DFT results

Q: What does ωB97M-V//r²SCAN+rVV10 give for AlMe2Cl adsorbed on Si(111), with one OH on each top Si atom (coverage 0.87 per nm², intact) (remark: not checked against measurements; an idealized termination; counts from the monomer, though the vapour can be largely dimers)?
A: The adsorption energy (negative if bound) is -1.51 eV.